Simulation summary

NiMn$_{3}$Ta$_{2}$ (R$\bar{3}$m) by HSE06 → theoretical band gap 0.00 eV
MoUC$_{2}$ (Pnma), (010) face, thickness t = 7.9 Å by HSE06 → theoretical band gap 0.00 eV
AlCu$_{5}$Pt$_{4}$ (P$\bar{1}$) by BEEF-vdW → theoretical band gap 0.00 eV
Lu2Te3 (Fddd), (001) surface, 12.6 Å film by WC → theoretical band gap 1.07 eV
Mg$_{2}$OS (I$\bar{4}$2d) by HSE06 → theoretical band gap 3.73 eV
RhIr$_{4}$ (R$\bar{3}$m), (10$\bar{1}$1) face, thickness t = 9.3 Å by HSE06 → theoretical band gap 0.00 eV
SrScAgSeTe2 (Cmcm), (010) surface, 14.1 Å film by PBEsol → theoretical band gap 0.66 eV
Mn$_{2}$AsSb (P$\bar{6}$m2) by HSE06 → theoretical band gap 0.00 eV
Al$_{2}$Ir$_{3}$Mo (P4/mmm), (110) face, thickness t = 6.1 Å by r2SCAN+SOC → theoretical band gap 0.00 eV
RuPdO4, (010) film, about 10 Å thick ({110} on the underlying tetragonal axes), with C for the outermost O by PBEsol → theoretical band gap 0.00 eV
Al$_{3}$ZnNi$_{4}$ (P4/mmm), (110) face, thickness t = 4.0 Å by HSE12 → theoretical band gap 0.00 eV
ZrSeS (Imma) by r2SCANh → theoretical band gap 0.82 eV; vs expt.: ZrSeS (P-3m1): band gap = 1.46 eV (single crystal, n-type, approximate)
Hg3Zn2Te5 (I-4m2), (100) surface, 4.5 Å film by HSE06 → theoretical band gap 2.19 eV
AgTiHfMg (Cmm2) by HSE06 → theoretical band gap 0.00 eV
La4YSe5 (I4/m), (001) surface, 6.0 Å film by PBEsol → theoretical band gap 0.00 eV
AlRu$_{4}$Ta$_{3}$ (P4/mmm) by MS-PBEl → theoretical band gap 0.00 eV